DFT results

Within r2SCAN, Zr<sub>3</sub>Ta<sub>2</sub>C<sub>5</sub> [R-3m, No. 166] is found to have a net magnetization of 0.00 μ_B/atom.
K3AsSe3 [P213] was studied in r2SCAN+rVV10, where its ρ equals 3.19 g/cm3, its energy relative to competing phases equals -49 meV per atom and its cohesive energy equals 3.06 eV atom⁻¹.
Within r2SCAN+rVV10, Cs2Na4Co2O5 [P42/mnm] is found to have a volume per atom of 16.4 Å³ per atom.
A (111)-oriented surface of In<sub>2</sub>SnTe [I-42d, No. 122] was studied in r2SCAN+rVV10, where its surface energy σ equals 0.56 J m⁻².
Within r2SCAN+U, with Gd³⁺ and U = 5 eV, orthorhombic gadolinium scandate (U: 5, valence: 3) is found to have a position of the highest occupied 4f level (r2SCAN+U) of -4.9 eV and an energy position of the first unoccupied 4f state from r²SCAN+U of 7.1 eV.
Hf<sub>2</sub>Mo<sub>2</sub>C<sub>3</sub> [C2/m, No. 12] was studied in PBEsol+DMFT at 600 K with a fixed double counting, paramagnetic, where its E<sub>g</sub> (DMFT, paramagnetic) equals 0.0 eV, its DMFT quasiparticle mass enhancement m*/m<sub>b</sub> equals 1.09, its DMFT-calculated electronic heat capacity coefficient per f.u. equals 7.5 mJ/(mol K²), its instantaneous on-site magnetic moment m<sub>inst</sub> (DMFT) equals 1.741 μ_B and its DMFT persistent local moment equals 0.11 μ_B.
LiCa<sub>2</sub>Ge<sub>2</sub> [C2/m, No. 12] was studied in r2SCAN, where its shear modulus equals 31 GPa and its modulus of elasticity in tension equals 76 GPa.
Ba<sub>3</sub>Mn<sub>2</sub>O<sub>7</sub> [I4/mmm, No. 139] was studied in r2SCAN+U, where its maximum local moment m<sub>max</sub> equals 2.58 μ_B, its magnetization equals 0.00 T and its min(E<sub>non</sub>-FM) − E<sub>FM</sub> equals -34.1 meV per magnetic atom.
Within HSE06, InGaAsP [Cc, No. 9] is found to have a computed bandgap energy of 1.41 eV.
Within r2SCAN, the (010) surface of Y2Ni2Ga7Ge [Amm2] (no spin) is found to have a workfunction of 4.14 eV.
Within r2SCAN, Cu<sub>7</sub>Be [Fm-3m, No. 225] is found to have a volume per atom of 11.1 Å³ per atom.
Within r2SCAN+rVV10, LiMgSbO<sub>4</sub> [Imma, No. 74] is found to have a computed bandgap energy of 3.31 eV.
Sc6MgNi2 [Immm] was studied in r2SCAN, where its net magnetization equals 0.00 μ_B/atom.
Zn2Ge2Sb3P [C2] was studied in r2SCAN, where its shear modulus equals 36 GPa and its modulus of elasticity in tension equals 90 GPa.
Within r2SCAN, Ta<sub>2</sub>Be<sub>17</sub> [R-3m, No. 166] is found to have a ρ of 5.14 g/cm3, an energy relative to competing phases of -26 meV per atom, a cohesive energy of 4.43 eV atom⁻¹ and a N(E<sub>F</sub>) of 0.19 per eV per atom. In the lab, it shows a density of 5.05 g/cm³ (X-ray density).
Within r2SCAN, the (100) surface of Pd4TlAs3 [Imm2] is found to have a workfunction of 4.66 eV.